[r²SCAN+rVV10] Cu1 Ni5 Zn2 in I4/mmm, tetragonal: calculated band gap = 0.00 eV
[DFT (PBEsol)] N5 Nb3 Ta1 V1 in Cm, monoclinic, +1% biaxial strain in the (001) plane: ΔE vs. the undeformed cell = 4.253 meV atom⁻¹, average in-plane stress (tensile positive) = 6.859 GPa